First-principles data

| crystal | symmetry | functional | remark | ΔE_mix vs. P3m1 ScGe2SbSe5 and P3m1 ScSn2SbSe5 [meV atom⁻¹] |
|---|---|---|---|---|
| ScSnGeSbSe5 | P3m1 | PET-OMat-S (machine-learned potential) | doubtful: it includes the strain energy of another functional's geometry | 2.140 |